DFT results

r²SCAN+rVV10 run on LiCaCl3 (R3c), neutral Ca vacancy, 40-atom cell, from the pure elements finished: formation energy = 10.79 eV
r²SCAN+rVV10 run on Co3Sc2Zr (P-3m1, trigonal), neutral Co_{Zr} defect, supercell size: 36 atoms, reference: pure elements (remark: doubtful: it includes the strain energy of another functional's geometry) finished: formation energy = 1.79 eV
r2SCAN run on trigonal BaSi2, neutral Si_{Ba} defect, supercell size: 27 atoms, chemical potential limit: Si-rich finished: formation energy = 2.10 eV
HSE06 run on B2Ir7Y3 (C2/m, monoclinic), neutral V_{Y} defect (20-fold site), supercell size: 36 atoms, reference: pure elements (remark: doubtful: it includes the strain energy of another functional's geometry) finished: formation energy = 4.89 eV
HSE06 run on AuCoNSr2 (P4/mmm, tetragonal), neutral Au_{Sr} defect, supercell size: 30 atoms, reference: pure elements (remark: doubtful: it includes the strain energy of another functional's geometry) finished: formation energy = 2.28 eV
r²SCAN+D3(BJ)-ATM run on CaCu3O12Sn4 (Im-3, cubic), neutral V_{O} defect, supercell size: 40 atoms, reference: pure elements finished: formation energy = 4.27 eV
HSE06 run on CoHfO8Sr4 (Cmmm, orthorhombic), neutral V_{Sr} defect (site 2 of 2), supercell size: 28 atoms, reference: pure elements finished: formation energy = 9.31 eV
SevenNet-0 (machine-learned potential) run on elpasolite Cs2NaBiF6 (Fm-3m), neutral F vacancy, 30-atom cell, from the pure elements finished: formation energy = 3.96 eV
PBEsol run on Nb2Mn3Ir (P63/mmc), neutral Mn-on-Nb antisite, 36-atom cell, from the pure elements (remark: doubtful: the cells may be in different spin or electronic states, so their differences needn't come from the stated change) finished: formation energy = 0.88 eV
r²SCAN+rVV10 run on Fe4MnSc (F-43m, cubic), neutral V_{Mn} defect, supercell size: 24 atoms, reference: pure elements finished: formation energy = 2.46 eV
HSE06 run on AgAlAu2Te4 (I-42m, tetragonal), neutral V_{Te} defect, supercell size: 32 atoms, reference: pure elements (remark: doubtful: it includes the strain energy of another functional's geometry) finished: formation energy = 0.94 eV
r²SCAN+rVV10 run on B2Ba2ClO6Y (P21/m, monoclinic), neutral V_{O} defect (site 2 of 4), supercell size: 48 atoms, reference: pure elements (remark: doubtful: it includes the strain energy of another functional's geometry) finished: formation energy = 6.66 eV
LDA run on InGa6Sb7 (P1), neutral Sb vacancy (site 2 of 4), 28-atom cell, from the pure elements (remark: doubtful: it includes the strain energy of another functional's geometry) finished: formation energy = 3.13 eV
HSE06 run on Au4Ba2MgZn3 (P-4m2, tetragonal), neutral V_{Au} defect (site 3 of 3), supercell size: 30 atoms, reference: pure elements (remark: doubtful: it includes the strain energy of another functional's geometry) finished: formation energy = 1.56 eV
SevenNet-0 (machine-learned potential) run on IrO6RhSr (P312, trigonal), neutral Sr_{i} defect, supercell size: 27 atoms, reference: pure elements finished: formation energy = -3.37 eV
r2SCAN run on CoNi2Pt3 (C2/m, monoclinic), neutral V_{Ni} defect (site 3 of 3), supercell size: 36 atoms, reference: pure elements finished: formation energy = 1.05 eV